Calculated properties

MnPd2O6 (P-31m), sheet, 1 layer by r²SCAN+rVV10 => formation enthalpy -0.91 eV/atom
Al₂Co₃Si (P4/mmm), (110) face, 5.9 Å film by GGA-PBEsol => total magnetic moment per atom 0.02 μB per atom